Computed values

1. hexagonal Fe₃Ge, Li substitutional on Ge, site fraction 1/6: DFT (PBEsol) energy of substitution 1.43 eV
2. Ti4RuFe3 (P4/mmm): SevenNet-0 (machine-learned potential) lowest Γ-point phonon frequency excluding acoustic modes (imaginary reported as negative) 53.53 cm^-1
3. Ru₃IrNiAl₅ (P4mm), Pt substitutional on Ni, site fraction 1/4: DFT (PBEsol) density of states N(E) averaged over approximately E_F ± 0.4 eV 0.494 states/eV per atom
4. B2 cobalt monoaluminide, Ni substitutional on Co, site fraction 1/16: HSE06 hybrid DFT energy of substitution -0.05 eV
5. Mg5In (Cmmm), neutral Mg-on-In antisite, 36-atom cell: r2SCAN meta-GGA mean radial displacement of the defect's first coordination shell (positive outward) 0.013 angstrom, largest displacement of a host atom 0.019 angstrom
6. BaSrSi (F-43m), neutral Si vacancy, 24-atom cell: r2SCAN meta-GGA calculated HOMO-LUMO energy gap ΔE_HL 0.000 eV
7. Ti2Ga (I4/mmm), Sn substituting for Ga, 1 in 9: BEEF-vdW density of states N(E) averaged over approximately E_F ± 0.4 eV 0.904 states/eV per atom
8. VNbO₄ (Pbcn), (010) surface plane, 5.7 Å slab: WC total magnetic moment per atom 0.33 μ_B/atom